Calculated properties

* TiTaW2(110) [F-43m], t_film = 4.5 Å: GGA-PBEsol surface energy per unit area 2.78 J m⁻²